Calculated properties

low-density amorphous InGaZnO4 (4.75 g/cm³), Ga atom (bonded to 4 O; 3.10 Å from the defect) at interstitial H (charge -1; as H on metal; nearest metals In at 1.9 Å, Zn at 1.9 Å, In at 2.3 Å, Ga at 3.1 Å and In at 3.3 Å) by r2SCAN meta-GGA (remark: such values missed their lab check; a learned potential made the glass; usually not the lowest form at this charge; includes a lasting rearrangement of the glass) → ⁷¹Ga quadrupolar coupling constant C_Q 23.1 MHz, EFG tensor asymmetry 0.83